rhombohedral Sb (+0.75% biaxial strain parallel to (0001)) was studied in GGA-PBEsol (remark: doubtful), where its density of states within about 0.2 eV of the Fermi level equals 0.081 states/eV per atom.
Within LDA (VWN), niobium selenide (NbSe2) (#166) is found to have a density of states within about 0.2 eV of the Fermi level of 0.594 states/eV per atom and a mean Fermi velocity of 4.737 10⁵ m/s.
MgSnAs2 (R3m) was studied in LDA (remark: doubtful), where its density of states within about 0.2 eV of the Fermi level equals 0.088 states/eV per atom.
Within revPBE, LaFeIn2 intermetallic (#65) is found to have a density of states within about 0.2 eV of the Fermi level of 1.115 states/eV per atom, a spin polarisation near the Fermi level of -36.81 % and a largest spin moment on one atom of 2.519 μB.
Within r²SCAN+rVV10, NiRuGeSi (#11) (+4.5% biaxial strain parallel to (010)) is found to have a density of states within about 0.2 eV of the Fermi level of 0.412 states/eV per atom.
FeCdGa4Bi4 intermetallic (#21) (external pressure of 4.5 GPa) was studied in GGA-PBEsol, where its density of states within about 0.2 eV of the Fermi level equals 0.553 states/eV per atom.
Within r²SCAN, RuFeAl2 intermetallic (#123) (external pressure of 6 GPa) is found to have a density of states within about 0.2 eV of the Fermi level of 0.755 states/eV per atom, a mean Fermi velocity of 3.736 10⁵ m/s, a spin polarisation near the Fermi level of -51.54 % and a largest spin moment on one atom of 1.895 μB.
Within GGA-PBEsol, tantalum niobium nitride (Ta2NbN3) (#174) is found to have a density of states within about 0.2 eV of the Fermi level of 0.109 states/eV per atom.